[LAK] Ta4Nb2N3 (C2/m): density of states within about 0.4 eV of the Fermi level = 0.355 states/eV per atom